1. amorphous oxide with a metal composition of In:Ga:Zn = 1:1:4, 48 Zn atoms, defect-free, quenched sample 1: DFT (r2SCAN) (remark: not checked against measurements; a learned potential made the glass) average initial-state Zn 1s binding energy shift of the 38 atoms coordinated by 4 O, relative to the average over all Zn atoms -0.01 eV, average initial-state Zn 1s binding energy shift of the 9 atoms coordinated by 5 O, relative to the average over all Zn atoms -0.10 eV
2. gas-phase reaction Al(CH3O)Cl2 → Al(HCHO)Cl2 + H: RPBE//PBE0-D3(BJ) (remark: not checked against measurements) reaction enthalpy at 298 K 372.4 kJ mol⁻¹
3. amorphous SiO2 with 4.1 OH per nm², Si atom (in C4H12NSi; bonded to 2 H and N, and to O of the surface) of the adsorbed product of the step O-H* + SiH2(NEt2)2 → O-SiH2(NEt2)* + HNEt2, coverage 0.69 per nm²: HSE06 ΔSCF on r2SCAN+rVV10 geometries (remark: not checked against measurements; one small patch, and a learned potential made the glass; the surface is metastable, as it has a lower form; the product may have lower forms) core-level Si 2p3/2 binding-energy shift (relative to Si bonded to 2 H and 2 N in gaseous SiH2(NEt2)2) 1.31 eV
4. antipolar Pbca phase of HfO2 with 9.38% Si substitution on the cation sublattice, stress-free, one quasi-random Hf29Si3O64 cell: DFT (LDA) (remark: not checked against measurements) smallest pseudocubic lattice constant 4.921 Å, length of the middle pseudocubic axis 4.994 Å, long-axis lattice parameter of the pseudocubic cell 5.130 Å